Computed values

r2SCAN+rVV10 predicts that monoclinic RbAuBr2Cl2 (C2/c) (300 K) has a κL along a in a single 100 nm grain of 0.43 W m⁻¹ K⁻¹, a lattice thermal conductivity along the b axis within a single 100 nm grain of 0.39 W m⁻¹ K⁻¹ and a c-axis κph within one 100 nm crystallite of 0.33 W m⁻¹ K⁻¹.